First-principles data

| compound | symmetry | system | theory | remark | total energy per atom referenced to zero strain [meV atom⁻¹] |
|---|---|---|---|---|---|
| hcp Ru | P63/mmc, #194 | +3% axial strain in the [0001] direction | DFT-r2SCAN | doubtful | 21.41 |